Simulation summary

| compound | space group | method | formation enthalpy [eV atom⁻¹] |
|---|---|---|---|
| Tl5Al3Se8 | P-42m | r2SCAN+rVV10 | -0.74 |